Formula, Symmetry, Functional, Result
NaCl-type HgS, -, LDA, mean density of states in a window of roughly ±0.2 eV centred on EF 0.402 states/eV per atom; average Fermi velocity 5.709 10⁵ m/s; relative energy E_rel (reference: P3221 structure) 31.97 meV/atom
Ta2VSi6, "C222, orthorhombic", optB86b-vdW, mean density of states in a window of roughly ±0.2 eV centred on EF 0.422 states/eV per atom
Ba2FeTaO6, "P4/mmm, tetragonal", PBE, mean density of states in a window of roughly ±0.2 eV centred on EF 0.238 states/eV per atom; spin polarization around the Fermi energy -55.85 %; maximum atom-resolved spin moment 3.558 μ_B
Zr3Nb2N5, "R-3m, rhombohedral", r²SCAN+rVV10, mean density of states in a window of roughly ±0.2 eV centred on EF 0.368 states/eV per atom